Computed values

## Hf4ZrSe10 (P-3m1), Sb substituting for Se (site 3 of 5), 3.33% Sb
DFT-PBEsol results
calculated occupied-unoccupied gap: 0.000 eV